GeSe in No. 186 by DFT-LDA => ΔE (vs. Pmma phase) 42.73 meV per atom
Ti2AuAg in Pmm2 by DFT-LDA (remark: doubtful: it includes the strain energy of another functional's geometry) => ΔE (vs. Pmma phase) 109.8 meV per atom
NiIn5 in No. 123 by HSE (remark: doubtful: it includes the strain energy of another functional's geometry) => ΔE (vs. Pmma phase) 57.81 meV per atom
FeMn in No. 221 by revTPSS (remark: doubtful: it includes the strain energy of another functional's geometry) => ΔE (vs. Pmma phase) 111.5 meV per atom
MoCu in No. 221 by optB88-vdW (remark: doubtful: it includes the strain energy of another functional's geometry) => ΔE (vs. Pmma phase) 264.5 meV per atom
TiPt in No. 166 by HSE (remark: doubtful: it includes the strain energy of another functional's geometry) => ΔE (vs. Pmma phase) 400.5 meV per atom